DFT results

## the reaction Al(CH3)Br2* → Al(CH3)Br* + Br* on Mo(111)
rev-vdW-DF2 results
remark: this method puts whole depositions too far uphill
reaction energy (each species adsorbed separately): -0.33 eV

## dissociation of adsorbed CHNH into adsorbed HCN and H on Ru(10-11)
r2SCAN+rVV10//rev-vdW-DF2 results
remark: not checked against measurements
reaction energy (each species adsorbed separately): -0.09 eV

## (0001)-oriented GaN with an otherwise H-terminated surface and one Si in place of the nearest top atom of the same kind that is not bound to the reacting site, reaction NH2* + H* → NH3(g) (recombinative desorption) at two neighbouring top atoms (Ga-NH2 and Ga-H), θ_H = 0.75 ML, cell area 1.05 nm²
rev-vdW-DF2//r2SCAN+rVV10 results
remark: not checked against measurements; the surface rearranged as it relaxed
reaction energy (to the separated products): 2.55 eV
reaction energy (to the adsorbed products, before desorption): 1.13 eV
desorption energy of the gaseous product: 1.43 eV

## clean W(110) surface, reaction AlMe2(OiPr) → AlMe(OiPr)* + Me* (AlMe2(OiPr) = isopropoxodimethylaluminium) at a full inhibitor layer of bis(dimethylamino)dimethylsilane (bound by SiMe2(NMe2)2 → SiC4H12N* + C2H6N*; 1.3 per nm²), 1.48 nm² supercell
rev-vdW-DF2//r2SCAN+rVV10 results
remark: not checked against measurements; other bonds change too; the inhibitors move aside, over an unknown barrier
reaction energy (from the separated reactants to the adsorbed products): -0.85 eV

## a-SiO<sub>2</sub> with a surface OH coverage of 4.1 per nm², reaction O-H* + Ru(EtCp)2 → O-Ru(EtCp)* + EtCpH (Ru(EtCp)2 = bis(ethylcyclopentadienyl)ruthenium) at a full inhibitor layer of HCOOH (bound by HCOOH + OH* → CHO2* + H2O; 4.1 per nm²), less one molecule per cell,, 1.45 nm² supercell
rev-vdW-DF2//r2SCAN+rVV10 results
remark: not checked against measurements; one patch of a glass that a learned potential made; the slab has a lower form
reaction energy (from the separated reactants to the adsorbed products): 1.42 eV
reaction energy (from the separated reactants to the separated products): 1.58 eV

## clean Cu(111) surface, reaction thiophene → C4H4S* (with its ring open), 0.88 nm² supercell
r2SCAN+rVV10 results
remark: not checked against measurements
reaction energy (from the separated reactants to the adsorbed products): -0.92 eV